Calculated properties

With ωB97M-V//ωB97X-D3(BJ), we obtain for dissociative ionization of gas-phase TaF2Cl3 by electron impact to give TaF2Cl2⁺ + Cl + 2e⁻ (remark: not checked against measurements) a thermochemical threshold at 0 K of 11.39 eV.